First-principles data

* CC(O)CHCO on the (0001) surface of cobalt: RPBE//rev-vdW-DF2 (remark: the same calculation in rev-vdW-DF2 missed its lab check) formation energy (against CH4(g), H2O(g) and H2(g)) 8.24 eV
* N on O's site in amorphous Ga-Zn oxide (Ga:Zn = 1:5), at an O site originally bonded to Zn at 1.89 Å, Zn at 1.94 Å, Zn at 1.96 Å, Zn at 2.19 Å, Fermi level at the conduction band minimum, against ½N2 and ½O2: HISS (remark: a learned potential made the glass; not checked against measurements, and a related check on crystals missed; one site in one model) formation energy (charge +1) 5.91 eV, formation energy (charge -1) 3.31 eV
* CH3O on the (10-11) surface of ruthenium: rev-vdW-DF2 (remark: this method missed its lab check) formation energy (against CH4(g), H2O(g) and H2(g)) 0.07 eV
* interstitial H atom in the vicinity of the a-Al2O3/a-InGa3Zn2O8 interface, 4.0 Å inside a-InGa3Zn2O8 from interface 1, coordinated by 1 O (q = +1) or by 1 Ga and 1 Zn (q = -1), EF = EV of a-InGa3Zn2O8, H2 molecule reference: DFT (r2SCAN) (remark: one site in one model; not checked against measurements) formation energy (charge +1) -2.35 eV
* V_Ge near the fully strained Si0.75Ge0.25/Si(001) heterointerface, 0.7 Å into the Si0.75Ge0.25 from interface 1, at a site bonded to 4 Si, Fermi level at the VBM of Si0.75Ge0.25, against Ge: HISS (remark: one site in one model; not checked against measurements) formation energy (charge -2) 5.93 eV
* O-site Cl dopant in amorphous InGaZnO (In/Ga/Zn = 2/3/1), O site, pre-defect bonds 1.84/1.85 Å to Ga and 2.16 Å to In, EF = EC, vs. ½Cl2 and ½O2: DD-PBE0 (remark: a learned potential made the glass; not checked against measurements; one site in one model) formation energy (charge +1) 2.72 eV
* B(ads) on Rh(211): RPBE//rev-vdW-DF2 (remark: the same calculation in rev-vdW-DF2 missed its lab check) formation energy (against BH3(g) and H2(g)) -1.82 eV
* CH3CH2C adsorbed on Pt(111): r²SCAN+rVV10//rev-vdW-DF2 (remark: the same calculation in rev-vdW-DF2 missed its lab check) formation energy (against CH4(g) and H2(g)) 1.37 eV
* an interstitial N2 molecule in amorphous In-Ga-Zn oxide (In:Ga:Zn = 3:1:1), at a site beside a void where it rests at charge 0 as an N2 molecule, with N bonded to no metal, and N bonded to no metal, Fermi level at the conduction band minimum, against N2 gas: hybrid DFT (HSE06) (remark: a learned potential made the glass; not checked against measurements; without dispersion; one site in one model) formation energy (charge 0) 0.89 eV
* peroxide O-O dimer (self-trapped holes, defect charge +2) in amorphous In-Zn-O (1:2 In:Zn), mean value for sites at the upper valence band edge, Fermi level at Ec, measured from the defect-free film: DD-PBE0 (remark: a learned potential made the glass; not checked against measurements, and a related check on crystals missed) formation energy (charge +2) 3.36 eV
* CHCCCHCHC adsorbed on Ir(211) precovered with 5.5 O per nm², 1.09 nm² cell: RPBE//rev-vdW-DF2 (remark: the same calculation in rev-vdW-DF2 missed its lab check on clean surfaces) formation energy (against CH4(g) and H2(g)) 9.03 eV, change in adsorption energy from the clean surface (positive if weaker) 1.32 eV
* Ni(CO)3 on Al/Ni-terminated NiAl(110): optB88-vdW//rev-vdW-DF2 (remark: the same calculation in rev-vdW-DF2 missed its lab check) formation energy (against Ni(s), CH4(g), H2O(g) and H2(g)) 4.31 eV
* interstitial H at the interfaces of SiO2 on both polar surfaces of GaN, 3.6 Å into the amorphous SiO2 from interface 2, the N face, (000-1), of GaN against SiO2, bonded to 1 O at charge +1, bonded to 1 Ga at charge -1, Fermi level at the VBM of GaN, against H2 molecules: DFT (r2SCAN) (remark: one site in one model; not checked against measurements) formation energy (charge +1) -2.23 eV
* interstitial F in amorphous In-Ga-Zn oxide (In:Ga:Zn = 1:3:6), mean over 3 sites with 1 In + 2 Zn around the defect's anion, Fermi level at the conduction band minimum, against ½F2: hybrid DFT (HSE06) (remark: a learned potential made the glass; not checked against measurements) formation energy (charge -1) -3.34 eV
* WO on Si-terminated tetragonal WSi2(112): RPBE//rev-vdW-DF2 (remark: the same calculation in rev-vdW-DF2 missed its lab check) formation energy (against W(s), H2O(g) and H2(g)) -0.45 eV
* atomic Ti adsorbed on N/Ti-terminated TiN(100): r²SCAN+rVV10//rev-vdW-DF2 (remark: the same calculation in rev-vdW-DF2 missed its lab check) formation energy (against Ti(s)) 2.35 eV
* AlHCl on Al/Co-terminated CoAl(110): rev-vdW-DF2 (remark: this method missed its lab check) formation energy (against Al(s) and HCl(g)) -3.18 eV
* BN adsorbed on Si-terminated C54-TiSi2(111): rev-vdW-DF2 (remark: this method missed its lab check; the surface itself rearranges) formation energy (against BH3(g), NH3(g) and H2(g)) -1.03 eV
* NH adsorbed on Si-terminated TaSi2(10-12): optB88-vdW//rev-vdW-DF2 (remark: the same calculation in rev-vdW-DF2 missed its lab check; the surface itself rearranges) formation energy (against NH3(g) and H2(g)) -1.23 eV
* water molecule taken up intact or as two OH groups by a loosely packed amorphous InGaZnO4 network of density 4.75 g/cm³, at a site beside a void where it rests at charge 0 as two hydroxyls, with O bonded to In at 2.08 Å, In at 2.10 Å, and O bonded to In at 2.03 Å, Fermi level at the conduction band minimum, against water vapour: hybrid DFT (HSE06) (remark: a learned potential made the glass; not checked against measurements, and a related check on crystals missed; without dispersion; one site in one model) formation energy (charge 0) -1.64 eV
* CH3CHC(C)O adsorbed on Mo(321): rev-vdW-DF2 (remark: this method missed its lab check) formation energy (against CH4(g), H2O(g) and H2(g)) 2.16 eV
* V_O in a-In-Ga-Zn-O (In:Ga:Zn = 3:1:2), mean over sites, Fermi level at the conduction band minimum, against ½O2: DFT (r2SCAN) (remark: a learned potential made the glass; not checked against measurements) formation energy (charge +2) 2.47 eV
* N on O's site in amorphous In-Ga oxide (In:Ga = 1:2), at an O site originally bonded to Ga at 1.84 Å, Ga at 1.88 Å, In at 2.17 Å, Fermi level at the conduction band minimum, against ½N2 and ½O2: hybrid DFT (HSE06) (remark: a learned potential made the glass; not checked against measurements, and a related check on crystals missed; one site in one model) formation energy (charge -1) 3.83 eV
* adsorbed SiCl2N(C(CH3)(NCH3))(CH3) on δ-Ni2Si(100) (Ni termination, lattice parameters b < a < c): optB88-vdW//rev-vdW-DF2 (remark: the same calculation in rev-vdW-DF2 missed its lab check) formation energy (against CH4(g), NH3(g), SiH4(g), HCl(g) and H2(g)) -0.28 eV
* (O2)_i in amorphous In–Ga–Zn–O (In:Ga:Zn = 10:1:1), site next to a void, relaxing at q = 0 to triplet O2 with no O–metal bonds, Fermi level at the CBM, referenced to gas-phase O2: DD-PBE0 (remark: a learned potential made the glass; not checked against measurements, and a related check on crystals missed; without dispersion; one site in one model) formation energy (charge 0) 0.99 eV, formation energy (charge -1) 0.37 eV
* O interstitial in an amorphous In-Zn mixed oxide (In:Zn = 1:3 by moles of metal), at a site where it rests at charge 0 as a peroxide ion, with O bonded to Zn at 2.12 Å, In at 2.16 Å, and O bonded to Zn at 1.99 Å, Zn at 2.04 Å, Zn at 2.13 Å, Fermi level at the conduction band minimum, against ½O2: DD-PBE0 (remark: a learned potential made the glass; not checked against measurements, and a related check on crystals missed; one site in one model) formation energy (charge 0) 0.70 eV, formation energy (charge -2) -1.23 eV
* SiClOC(CH3)(CHC(CH3)(O)) adsorbed on Si-terminated MnP-type RhSi(011) (axes b < a < c): RPBE//rev-vdW-DF2 (remark: the same calculation in rev-vdW-DF2 missed its lab check) formation energy (against CH4(g), H2O(g), SiH4(g), HCl(g) and H2(g)) 3.98 eV
* N_O in amorphous In-Zn oxide (In:Zn = 5:1), at an O site originally bonded to Zn at 2.04 Å, In at 2.27 Å, In at 2.32 Å, In at 2.43 Å, In at 2.53 Å, Fermi level at the conduction band minimum, against ½N2 and ½O2: DFT (r2SCAN) (remark: a learned potential made the glass; not checked against measurements, and a related check on crystals missed; one site in one model) formation energy (charge +1) 4.64 eV, formation energy (charge -1) 4.30 eV
* Ta(N(CH3)2)3(NH2) adsorbed on N-terminated ε-TaN(10-11): optB88-vdW//rev-vdW-DF2 (remark: the same calculation in rev-vdW-DF2 missed its lab check) formation energy (against Ta(s), CH4(g), NH3(g) and H2(g)) -0.20 eV
* SiH3SiH surface species on a NbSi2(10-12) slab with silicon termination: r²SCAN+rVV10//rev-vdW-DF2 (remark: the same calculation in rev-vdW-DF2 missed its lab check) formation energy (against SiH4(g) and H2(g)) -1.41 eV
* Al(C2H5)3F on Al/Ir-terminated IrAl(110): rev-vdW-DF2 (remark: this method missed its lab check; a bond is so stretched that an adsorbate may be little more than its pieces) formation energy (against Al(s), CH4(g), HF(g) and H2(g)) 1.07 eV
* O-site F dopant in amorphous InGaZnO (In/Ga/Zn = 1/2/1), on a threefold O site with Ga neighbors at 1.88, 1.93 and 1.98 Å in the pristine host, Fermi energy at the conduction band edge, with respect to ½F2 and ½O2: HSE06 (relaxed in HSE06) (remark: a learned potential made the glass; not checked against measurements; one site in one model) formation energy (charge +1) -0.80 eV